{"formula": "InGaZnO₄ (amorphous, low density, 4.75 g/cm³)", "case": "O atom (bonded to 2 In and 2 Zn; 2.68 Å from the defect) at an O vacancy (charge 0; the missing O was bonded to 3 In and 1 Ga; nearest metals In at 2.0 Å, Ga at 2.0 Å, In at 2.2 Å, In at 2.5 Å and Zn at 3.5 Å)", "xc": "HSE06 on r2SCAN geometries", "remark": "such values missed their lab check; a learned potential made the glass", "quadrupole coupling C_Q of ¹⁷O [MHz]": -3.15}